First-principles data

According to r2SCAN, the body-centered cubic Ta(110) surface (13.9 Å film) has a density of states within about 0.2 eV of the Fermi level of 1.223 states/eV per atom. According to PBEsol, the rutile VO2(001) surface (P42/mnm, No. 136) (7.0 Å film) has a density of states within about 0.2 eV of the Fermi level of 0.473 states/eV per atom, a spin polarisation near the Fermi level of 81.02 % and a largest spin moment on one atom of 0.913 μB. According to r2SCAN, TiGeSi (Fdd2, No. 43) has a density of states within about 0.2 eV of the Fermi level of 0.341 states/eV per atom. According to LDA, the Hf3CN2(001) surface (Immm, No. 71) (19.3 Å film) has a density of states within about 0.2 eV of the Fermi level of 0.294 states/eV per atom. At the r2SCAN level, the D019 WIr3(0001) surface (11.0 Å film) shows a density of states within about 0.2 eV of the Fermi level of 0.636 states/eV per atom. According to PBE, the VAg3(111) surface (Pm-3m, No. 221) (9.5 Å film) has a density of states within about 0.2 eV of the Fermi level of 0.995 states/eV per atom, a spin polarisation near the Fermi level of 59.53 % and a largest spin moment on one atom of 2.806 μB. At the LDA level, the Fe3Ge(111) surface (Pm-3m, No. 221) (8.4 Å film) shows a density of states within about 0.2 eV of the Fermi level of 0.783 states/eV per atom, a spin polarisation near the Fermi level of -40.40 % and a largest spin moment on one atom of 2.504 μB. At the PBEsol level, the Ti2Cu(001) surface (I4/mmm, No. 139) (15.9 Å film) shows a density of states within about 0.2 eV of the Fermi level of 1.317 states/eV per atom.